r2SCAN gives Cr segregant at the coincidence interface between Mo(110) and β-Si3N4(0001) (optimal segregation site, A = 1.05 nm² per solute, coincidence lattice of 15:2 surface meshes, azimuthal rotation 19.5°, Si3N4 strained by 3.6% and 1.5%) (remark: an idealized interface, with no sites tried inside the Si3N4) a shortest Cr-N distance from the solute of 2.12 Å, a shortest Cr-Mo distance from the solute of 2.63 Å, a shortest Cr-Si distance from the solute of 2.68 Å, a Bader charge of the Cr solute of 0.58 e, a Hirshfeld magnetic moment of the Cr solute of 2.61 μB and a Voronoi volume of the Cr solute of 14.4 Å³.